chlorinated rutile TiO2(110), with 2.6 terminal Cl and 2.6 bridging Cl per nm², S atom (bonded to H and C, and to Ti of the surface; donating an H bond to O) of intact adsorbed EtSH, adsorbed at an areal density of 0.87/nm²
functional: r²SCAN+rVV10
r(S-H): 1.35 Å
r(S-C): 1.82 Å
adsorbate–surface S–Ti bond length: 2.66 Å
d(H···O) of the donated H-bond: 2.29 Å
z coordinate relative to the highest non-hydrogen atom of the slab without adsorbate: 0.1 Å